Calculated properties

Task: estimate the LDA result for SnSiS4 in No. 82.
Answer: conduction-band effective mass 0.34 m_0

Q: What does r²SCAN give for Ba2AlTaO6 (barium aluminum tantalate) in No. 225?
A: The conduction-band effective mass is 0.93 m_0.